We ran rev-vdW-DF2//r2SCAN+rVV10 on tetrakis(dimethylamido)hafnium adsorbed on a full inhibitor layer of (3-aminopropyl)triethoxysilane (bound by APTES + H* → SiC7H18NO2* + C2H6O; 1.7 per nm²) on amorphous HfO2 with 6.7×10¹⁴ OH/cm² (1.19 nm² cell) (remark: not checked against measurements; one patch of a glass that a learned potential made) and found that its adsorption energy for molecular (undissociated) adsorption, negative if favorable is -0.79 eV.